First-principles data

C14H10F6N6 (space group C2/c) by r2SCAN+rVV10 -> electron density of states mass 5.6 m_e, effective density of conduction states at 300 K 3.3e+20 per cm³, distance to the next conduction band 0.03 eV, hole mass 3.8 m_e, hole density of states mass 5.3 m_e, effective density of valence states at 300 K 3.1e+20 per cm³
YNi5B2 (space group Immm) by r2SCAN meta-GGA -> elastic constant (C44) 62.6 GPa, elastic constant (C55) 158 GPa, elastic constant (C66) 113 GPa